According to WC, the (001) surface of α-cristobalite BeF2 [P41212] (9.9 Å film) has a calculated VBM–CBM gap of 6.64 eV.